Calculated properties

With B2GP-PLYP-D3(BJ)//ωB97X-D3(BJ), we obtain for the gas-phase ion-pair formation e⁻ + AlMe(tBu) → Al(tBu)⁺ + CH3⁻ + e⁻ (remark: not checked against measurements) a thermochemical onset at 0 K of 8.84 eV.

Calculations on the gas-phase dissociative ionization e⁻ + GeCl3(SMe) → GeCl2(SMe) + Cl⁺ + 2 e⁻ with ωB97M-V//ωB97X-D3(BJ) (remark: not checked against measurements) yield a thermochemical onset at 0 K of 16.78 eV.

Calculations on the gas-phase dissociative electron attachment e⁻ + C2F6 → C2F5 + F⁻ (parent molecule: hexafluoroethane) with r²SCAN-D4//ωB97X-D3(BJ) (remark: not checked against measurements) yield a thermochemical onset at 0 K of 1.92 eV.

With ωB97M-V//ωB97X-D3(BJ), we obtain for the gas-phase dissociative ionization e⁻ + Zr(MeCp)2Me(OMe) → Zr(MeCp)2(OMe)⁺ + CH3 + 2 e⁻ (remark: not checked against measurements) a thermochemical onset at 0 K of 7.96 eV.